First-principles data

- Ge₃SSe₄Sn₂ [R3m, rhombohedral], +2.4% biaxial strain parallel to (10-10): r²SCAN volume 25.6 Å³/atom
- B₂O₆SnTi [R-3, rhombohedral]: r²SCAN volume 11.1 Å³/atom